trigonal HgMn8Ta3 [P3m1, trigonal]; PBEsol+DMFT; long-time d-shell moment in the paramagnet (maximum over sites): 0.725 μ_B; largest equal-time local magnetic moment of any d shell: 2.113 μ_B; quasiparticle mass renormalization: 1.585
trigonal AlGa4BP6 [P3m1, trigonal]; PET-OMat-S (machine-learned potential); atomic volume: 19.3 Å³ per atom
tetragonal PbGa4Zn3Sr2 [P-4m2, tetragonal], -0.8% [110] uniaxial strain; PET-MAD-S 1.6 (machine-learned potential); atomic volume: 21.8 Å³ per atom
orthorhombic ordered Zn0.75Hg0.25Se [Pmm2, orthorhombic]; r2SCAN meta-GGA; electron effective mass m*: 0.09 m0
orthorhombic BiIn3Ag2 [Fmm2, orthorhombic]; HSE06 hybrid DFT; average DOS within approximately ±0.2 eV of the Fermi level: 0.350 states/eV per atom
Na2Nb2Se3Te [P3m1]; r2SCAN meta-GGA; formation enthalpy: -1.08 eV atom⁻¹
rhombohedral Tl4Ca2SrO9 [R32, rhombohedral]; DFT (PBEsol); atomic volume: 15.3 Å³ per atom
Zn4As3P5 [P1]; PET-OMat-S+D3(BJ) (machine-learned potential) (remark: without LO-TO splitting); ω_max(Γ): 450 cm⁻¹
tetragonal Bi5GeS4 [I4/m, tetragonal]; revTPSS; average DOS within approximately ±0.2 eV of the Fermi level: 0.535 states/eV per atom
cubic krypton (Kr) [Fm-3m, cubic]; r2SCAN meta-GGA; calculated min. direct gap: 8.046 eV; vs measured: Kr (solid, Fm-3m): band gap 11.6 eV (single crystal)
tetragonal CoRu3WSi5 [P4mm, tetragonal]; OFR2; average DOS within approximately ±0.2 eV of the Fermi level: 0.478 states/eV per atom
cubic Co5O8 [F-43m, cubic]; r²SCAN+rVV10; formation enthalpy: -1.27 eV atom⁻¹
trigonal YGeTaO6 [P312, trigonal], -1% (0001) biaxial strain; DFT-LDA (remark: doubtful); directional harmonic mean hole mass ⟨1/m_h*⟩⁻¹: 2.205 m0
monoclinic Al3In3Se2Te4 [Cm, monoclinic], +0.5% (001) biaxial strain; HSE06+D3; calculated electronic band gap: 1.91 eV
tetragonal MoCe2O6 [I-42m, tetragonal]; PET-OMat-S (machine-learned potential); lowest optical-branch frequency at the BZ center (negative for an imaginary mode): 62.24 cm⁻¹
alpha-Ta3Ge; PET-MAD-S 1.6 (machine-learned potential); bulk elastic modulus: 180 GPa